DFT results

Rh on W's site in free-standing monolayer 2H-WS2 by HSE (remark: a hybrid suits the metal reservoir poorly; a lower bound, as the guest's own compounds aren't counted; not checked against measurements) -> energy of formation when neutral, tungsten-rich, taking rhodium from its fcc crystal 3.72 eV, energy of formation when neutral, sulfur-rich, taking rhodium from its fcc crystal 0.98 eV
an adatom of W on free-standing monolayer 2H-MoS2 by r2SCAN+rVV10 (remark: the same atoms are lower as another defect; not checked against measurements) -> E^f[D^0] with bcc W as the W reservoir 5.91 eV
free-standing 2H-MoTe₂ monolayer with Cu at the Mo site by r2SCAN+rVV10 (remark: a lower bound, as the guest's own compounds aren't counted; not checked against measurements) -> energy of formation when neutral, molybdenum-rich, taking copper from its fcc crystal 3.31 eV, energy of formation when neutral, tellurium-rich, taking copper from its fcc crystal 2.65 eV
Re on W's site in free-standing monolayer WSe2 (2H) under 2% biaxial compression by r2SCAN+rVV10 (remark: not checked against measurements) -> E^f[D^0] with hcp Re and bcc W as reservoirs 1.56 eV
In adsorbed on free-standing single-layer h-BN by HSE (remark: lacks dispersion, which matters here; not checked against measurements) -> E^f[X^0] with μ_In fixed at bulk elemental In 2.25 eV
free-standing 2H-MoSe₂ monolayer with Si at the Se site by r2SCAN+rVV10 (remark: a lower bound, as the guest's own compounds aren't counted; not checked against measurements) -> neutral defect formation energy (Mo-rich, Si from diamond-structure Si) 1.90 eV, neutral defect formation energy (Se-rich, Si from diamond-structure Si) 2.92 eV